Computed values

| formula | space group | system | functional | remark | result | experimental value |
|---|---|---|---|---|---|---|
| Ru4Cu3O12 | Im-3, #204 | substitutional Sn on the Ru site (Sn(Ru)), doped with 12.5% tin | HISS | - | density of states within about 0.4 eV of the Fermi energy 0.020 states/eV per atom | - |
| K2SiAs2 | Ibam, #72 | substitutional Se on the As site (Se(As)), substitution level 1/12 | evGW0@r²SCAN | - | calculated energy gap between occupied and unoccupied states 1.052 eV | - |
| Tl6SI4 | P4/mnc, #128 | neutral Tl-site vacancy (V(Tl)) (site 1 of 2), 44-atom host supercell | r²SCAN+rVV10 | - | calculated largest energy gap near the Fermi level 1.986 eV; calculated energy gap between occupied and unoccupied states 0.000 eV | undoped Tl6SI4 (P4/mnc): band gap 2.04 eV |
| Ni3O4 | Cmmm | neutral O vacancy (4-fold site), 28-atom cell | r2SCAN meta-GGA | doubtful | mean radial displacement of the defect's first coordination shell (positive outward) -0.037 Å; maximum host-atom displacement 0.136 Å | - |
| gadolinium orthoaluminate perovskite | Pnma, #62 | substitutional Cd on the Al site (Cd(Al)), substitution level 1/8 | DFT (PBEsol) | - | largest atomic spin magnetic moment 6.866 Bohr magnetons | - |
| WMn2Si | Fm-3m | (110) surface, 8.1 Å film | WC | - | net magnetic moment μ 0.34 μB per atom | - |
| CaLa2CoO6 | R-3, #148 | - | DFT (PBEsol) | - | density of states within about 0.4 eV of the Fermi energy 0.399 states/eV per atom; spin polarization near EF -87.98 %; largest atomic spin magnetic moment 0.763 Bohr magnetons | - |
| Ag2SnSe3 (010) surface | Cmc2_1, #36 | 7.3 Å thin film | DFT (PBEsol) | - | electron affinity χ 4.68 eV | - |
| SnGeSSe | P21/m | sheet, 2 layers | HSE06@PBE | - | calculated band gap Eg 1.31 eV | - |
| Ta16V2N9 | Cm | far pair | HSE06 hybrid DFT | doubtful: it includes the strain energy of another functional's geometry | pair binding energy (negative = bound) -0.048 eV | - |
| Fe5C2 | C2/c | (001) surface, 7.3 Å film | HSE06 hybrid DFT | doubtful | electron work function 4.13 eV | - |
| ordered HgSe0.4Te0.6 | Imm2, #44 | - | MACE-MPA-0 (machine-learned potential) | - | V/N 34.7 Å^3/atom | - |
| α-elemental tantalum | - | Re on a lattice site (Re(Ta)), substitution level 1/32 | DFT (PBEsol) | - | substitution energy E_sub -0.89 eV | - |
| RuNi2Al3 | P-3m1, #164 | substitutional Ge on the Al site (Ge(Al)) (next to 6 Ni and 2 Ru), substitution level 1/18 | PET-MAD-S 1.6 (machine-learned potential) | - | substitution energy E_sub 1.29 eV | - |
| Y2RhSi2 (100) surface | P4/mbm, #127 | 13.0 Å thin film | BLYP | - | electron work function 2.70 eV | - |
| GeBiSbSe4 | Pm, #6 | - | DFT-LDA | doubtful: it includes the strain energy of another functional's geometry | enthalpy of formation -0.29 eV per atom | - |
| ordered Sr0.5Ca0.5BiO3 | R3, #146 | - | MACE-MPA-0 (machine-learned potential) | - | Poisson's ratio (Hill) 0.315; polycrystalline longitudinal elastic wave velocity vl 4.833 km s⁻¹; transverse wave speed cT in a polycrystalline solid 2.510 km s⁻¹; Debye temperature from elastic constants 332.6 K | - |
| Mo2CoNi4Cu | P4/mmm, #123 | - | DFT (PBEsol) | - | density of states within about 0.4 eV of the Fermi energy 1.435 states/eV per atom; spin polarization near EF 16.85 %; largest atomic spin magnetic moment 0.845 Bohr magnetons | - |
| K4CoP2 | R-3m | - | N12 | - | net magnetic moment μ 0.24 μB per atom | - |
| Pd8Cu2In | C2/m, #12 | - | DFT (PBEsol) | without LO-TO splitting | highest phonon wavenumber at q = 0 (without LO–TO splitting) 216 cm-1 | - |
| YScAl2N4 | C2/m, #12 | neutral N-site vacancy (V(N)) (next to 3 Al, 2 Sc and 1 Y), 32-site supercell, all Δμ = 0 relative to the elemental phases | SOGGA | doubtful: it includes the strain energy of another functional's geometry | energy of formation 3.64 eV | - |
| V5Ga3 | Fmmm, #69 | neutral vanadium-site vacancy (v(V)) (11-fold site), 32-atom host supercell | r2SCAN meta-GGA | - | density of states within about 0.4 eV of the Fermi energy 0.685 states/eV per atom | - |
| Mg2GaGe | P21/m | (010) surface, 7.9 Å film | DFT (PBEsol) | - | electron work function 4.19 eV | - |
| Be3Se2S | C2/m | - | r²SCAN+D3(BJ) | - | enthalpy of formation -0.92 eV per atom | - |